Simulation summary

Pd4La3Ge2Si2 (space group Immm) / r2SCAN (remark: metallic, and in good metals electrons carry most of the heat) / K/μ 3.06 / vl 4.48 km s⁻¹ / speed of sound (transverse waves) 2.14 km s⁻¹ / average sound velocity 2.40 km s⁻¹ / Debye temperature 259 K / κL,min 0.64 W/(m·K)
Na3CeCr2Se6 (space group C2/m) / r2SCAN / Ce-5d N(EF) per eV per Ce atom 0.012 / Ce-4f N(EF) per eV per Ce atom 2.86 / Cr-3d N(EF) per eV per Cr atom 0.10 / Se-4p N(EF) per eV per Se atom 0.015
Ga3RhRu2 (space group Cmmm) / r2SCAN / real part of the dielectric constant at a wavelength of 633 nm 3.7 / ε2 at 633 nm 9.2
YRbCl4 (space group C2/c) / r2SCAN+rVV10 / V/N 31.4 Å³ per atom
SnRuSb6 (space group C2/m) / r2SCAN+rVV10 / electronic density of states at the Fermi level N(EF) 0.30 per eV per atom
MnPbO3 (space group C2/c) / r2SCAN+U / electron DOS effective mass 8.8 m₀ / electron effective density of states (Nc) at 300 K 6.5e+20 per cm³ / energy offset of the next same-spin conduction band 0.03 eV / valence-band hole effective mass 1.7 m₀ / mdh* 3.5 m₀ / 300 K effective density of valence-band states NV 1.6e+20 per cm³
Cr2Cu2O7 (space group Fdd2) / r2SCAN+U / Vzz at the Cu nucleus -12.5 ×10²¹ V/m² / EFG asymmetry parameter η at the Cu site 0.24 / absolute value of eQV_zz/h at the copper nucleus 66.3 MHz / max. NQR freq. (Cu) 33.4 MHz / Vzz at the Cr nucleus -4.79 ×10²¹ V/m² / EFG asymmetry parameter η at the Cr site 0.78
ZnCu2Pd3 (space group P-3m1) / r2SCAN / real part of the dielectric constant at a wavelength of 633 nm -10 / ε2 at 633 nm 22
C14H8O3 (space group P21212) / r2SCAN+rVV10 / mean Bader atomic volume of carbon 9.7 Å³ / mean Bader atomic volume of hydrogen 5.9 Å³ / mean Bader atomic volume of oxygen 16.6 Å³
Li2Na3Br3Cl2 (space group I4/mmm) / r2SCAN+rVV10 / hole eff. mass (ab plane) 1.9 m₀
MgYLiCl6 (space group P-31c) / HSE06 / computed VBM–CBM gap 6.19 eV
In2Rh3S2 shandite / r2SCAN / mean ε2 over 800–2500 nm (interband only, no Drude term) 18
CuLaSe2 (space group P3m1) / r2SCAN+rVV10 / occupied Se 4p band centre relative to the VBM -2.64 eV
YTlCs2Cl6 (space group P21/c) / r2SCAN+rVV10 / electron DOS effective mass 1.3 m₀ / electron effective density of states (Nc) at 300 K 3.9e+19 per cm³ / energy separation between the two lowest conduction bands 0.00 eV / valence-band hole effective mass 1.3 m₀ / mdh* 2.0 m₀ / 300 K effective density of valence-band states NV 7.3e+19 per cm³
FePt9Al2 (space group P4/mmm) / r2SCAN / ⟨q_Bader⟩(Fe) 1.05 e / ⟨q_Bader⟩(Pt) -0.60 e / ⟨q_Bader⟩(Al) 2.17 e
Ca2SiO4 (space group P21/c) / r2SCAN / Vzz at the Si nucleus 1.29 ×10²¹ V/m² / EFG asymmetry parameter η at the Si site 0.49
Sn4Pd4Y3 (space group Immm) / r2SCAN / absorption cross section per particle volume (C_abs/V) for a small sphere immersed in water, 400 to 700 nm 15 μm²/μm³ / absorption cross section per particle volume (C_abs/V) for a small sphere immersed in water, 700 to 1350 nm 6.6 μm²/μm³
UBi2Cs2S6 (space group C2/m) / r2SCAN+rVV10 / electron effective mass m* 21.00 m₀
PuH2Cl6 (space group C2/c) / r2SCAN+rVV10 / nearest-neighbour H–Cl distance 1.29 Å / nearest-neighbour Pu–Cl distance 2.48 Å
Zn5Au4Mg (space group C2/m) / r2SCAN / electronic density of states at the Fermi level N(EF) 0.23 per eV per atom
PdMnAs2 (space group Pmn21) / r2SCAN / Mn-3d N(EF) per eV per Mn atom 0.38 / Pd-4d N(EF) per eV per Pd atom 0.34 / As-4s N(EF) per eV per As atom 0.049 / As-4p N(EF) per eV per As atom 0.43
Ruddlesden-Popper PbBa2O4 (space group I4/mmm) / r2SCAN / splitting of the top two valence bands 0.00 eV
Ni8ZnGe2 (space group Immm) / r2SCAN / electron occupation of the 4p subshell per germanium atom 3.2 / DOS-weighted average of E − EF over occupied Ge 4p states -4.59 eV
MnSn5Se6 (space group C2/m) / HSE06 / computed VBM–CBM gap 0.40 eV
BiTeO4F (space group C2/m) / r2SCAN / electron effective mass along b 0.54 m₀ / effective electron mass at 6° to the c direction 0.74 m₀ / me* at 6° from the (100) plane normal 2.8 m₀
NiV3Hf2 (space group R-3m) / r2SCAN / mean Bader atomic volume of hafnium 15.5 Å³ / mean Bader atomic volume of vanadium 14.7 Å³ / mean Bader atomic volume of nickel 17.9 Å³
C10H6Br4Cl2HgN2 (space group P-4b2) / r2SCAN+rVV10 shifted to the HSE06 gap / zero-frequency electronic refractive index 1.89 / ε∞ 3.58 / optical constant n at 589 nm 1.94 / Δn (long-wavelength limit) 0.213 / birefringence (λ = 589 nm) 0.237 / Abbe number (νd) 24
Ru6FeTa5 (space group Immm) / r2SCAN (remark: metallic, and in good metals electrons carry most of the heat) / K/μ 2.65 / vl 5.26 km s⁻¹ / speed of sound (transverse waves) 2.63 km s⁻¹ / average sound velocity 2.95 km s⁻¹ / Debye temperature 354 K / κL,min 0.95 W/(m·K)
Zn6Zr5Hf (space group Cmmm) / r2SCAN / Vzz at the Hf nucleus -1.37 ×10²¹ V/m² / EFG asymmetry parameter η at the Hf site 0.19 / absolute value of eQV_zz/h at the hafnium nucleus 112 MHz / max. NQR freq. (Hf) 23.8 MHz
TiCdGdSbO7 (space group Imma) / r2SCAN / electron occupation of the 2p subshell per oxygen atom 5.0 / occupied O 2p band centre relative to the VBM -2.10 eV
InPd4La2P3 (space group P-4m2) / r2SCAN / nearest-neighbour Pd–P distance 2.37 Å / nearest-neighbour Pd–In distance 2.67 Å / nearest-neighbour La–P distance 3.16 Å
ZnCu2Ni4 (space group C2/m) / r2SCAN / rigidity modulus 74.2 GPa / elastic modulus 197 GPa / Poisson ratio 0.33 / ρ 9.19 g/cm^3 / hydrostatic bulk modulus 188 GPa / universal anisotropy 1.4